DFT results

1. wurtzite ZnO, Co-on-Zn substitution (Co(Zn)), charge-state-specific ground-state geometry: DFT-HSE06 (remark: not checked against measurements) transition level above valence band (+1/0) 1.10 eV, pressure coefficient of the transition level's height above the valence band (+1/0) -4 meV/GPa, pressure coefficient of the transition level's depth below the conduction band (+1/0) 21 meV/GPa
2. 2H-AlN, interstitial Ni (Ni(i)): r2SCAN with HSE06 band edges (remark: a lower state may be missing; less sure for a partly filled d or f shell; an unsure finite-size correction; the host's gap may be too narrow) transition level above valence band (+2/+1) 2.02 eV, transition level below conduction band (+2/+1) 3.58 eV